First-principles data

monoclinic Ti3VC2N2 (C2/m, no. 12) by DFT (LDA) (remark: doubtful: it includes the strain energy of another functional's geometry) → formation energy per atom -1.6 eV/atom
wurtz-kesterite Li2CoSnS4, Zn-on-Li substitution (site 2 of 2), 1 out of 8 by DFT (r2SCAN) → unit-cell parameter a 6.358 Å, unit cell dimension c 10.12 Å, average distance from the dopant site to its 4 nearest neighbors 2.363 Å, volume change per atom -0.676 %
triclinic ordered In0.125Ga0.75Al0.125P (P1, no. 1) by SCAN+rVV10 → computed largest spacing between adjacent energy levels near the Fermi level 0.883 eV, computed gap between the highest occupied and lowest unoccupied levels 0.883 eV
tetragonal ordered Hf2Pt2Al0.5In0.5Sb (I-4, no. 82) by DFT (r2SCAN) → effective mass of electrons 0.75 m₀
Sn4PtS2Se8 (P3m1), neutral Sn-on-S antisite (next to 3 Pt), 45-atom cell, from the pure elements by rVV10 → E_f 0.2 eV
alpha-NaSbS2(001) surface, 11.3 Å thick film by PBEsol+D3 → ionization potential 4.7 eV
tetragonal BeAg2GeS4 (I-4, no. 82) by hybrid DFT (HSE06) → computed largest spacing between adjacent energy levels near the Fermi level 2.689 eV, computed gap between the highest occupied and lowest unoccupied levels 2.689 eV
monoclinic AuCuTeSe3 (P2_1/m, no. 11), Nb-on-Te substitution, 1 out of 4 by optB88-vdW (remark: doubtful: it includes the strain energy of another functional's geometry) → ΔE_sub 1.7 eV
triclinic Nb2O5 (P-1, no. 2), Al-on-Nb substitution, 1 out of 8 by SevenNet-0 (machine-learned potential) → ΔE_sub 3.5 eV
monoclinic Ga6Te3SeS2 (Cm, no. 8), Al-on-Ga substitution (site 4 of 6), 1 out of 18 by DFT (LDA) (remark: doubtful: it includes the strain energy of another functional's geometry) → ΔE_sub -0.1 eV
cubic perovskite KCuF3, neutral H interstitial, supercell size: 40 atoms, reference: pure elements by PET-MAD-S 1.6 (machine-learned potential) → E_f 2.8 eV
L10 VIr, Al-on-Ir substitution, 1 out of 16 by hybrid DFT (HSE06) (remark: doubtful: the cells may differ in a second way, such as a distortion that only some of them made, so their differences needn't come from the stated change) → ΔE_sub -0.7 eV
hexagonal FeCo7 (P-6m2, no. 187) by DFT-PBEsol → volume 10 Å³ per atom
tetragonal ordered Ta1.5Nb0.5VC3 (P4mm, no. 99), neutral C vacancy (next to 1 Nb and 5 Ta), supercell size: 48 atoms, reference: pure elements by SCAN+rVV10 (remark: doubtful: it includes the strain energy of another functional's geometry) → E_f 0.5 eV
tetragonal Rh5Pt2(101) surface (I4/mmm, no. 139), 8.0 Å thick film by DFT-PBEsol → computed Eg 0.0 eV
cubic V6PdAl (Pm-3, no. 200), neutral vanadium vacancy, cell size N_atoms = 32 by HSE12 → density of states within about 0.4 eV of the Fermi energy 0.682 states/eV per atom
orthorhombic ordered InP0.2As0.2Sb0.6 (Imm2, no. 44), neutral In vacancy (site 3 of 5), supercell size: 30 atoms, reference: pure elements by DFT (LDA) (remark: doubtful: it includes the strain energy of another functional's geometry) → E_f 2.6 eV
orthorhombic SrLa5Au6 (Cmmm, no. 65) by DFT (r2SCAN) → volume 27 Å³ per atom
orthorhombic ordered MoS0.5Se1.5 (Pmc2_1, no. 26), 2D slab, number of layers: 2 by DFT (LDA) (remark: doubtful) → ionization potential 5.8 eV
VPd3 (Pm-3m), (111) surface, 8.9 Å film by DFT (r2SCAN) → maximum local spin moment 2.118 μ_B
monoclinic MgCd2STe2 (Cm, no. 8) by DFT-PBEsol (remark: doubtful) → directionally averaged hole effective mass (harmonic mean) 0.259 m₀
Cr3WMo2C6 (P3m1), neutral C vacancy (site 2 of 6), 48-atom cell by PBEsol+DMFT → largest long-lived d-shell local moment in the paramagnetic state 0.102 μ_B, highest instantaneous on-site magnetic moment of the d electrons 1.853 μ_B
hexagonal TaW2 (P6_3/mmc, no. 194) by DFT (r2SCAN) → K0 267 GPa
monoclinic ZrTi2TaN4 (P2/m, no. 10), Pb-on-Zr substitution, 1 out of 4 by DFT (LDA) (remark: doubtful: it includes the strain energy of another functional's geometry) → ΔE_sub 8.6 eV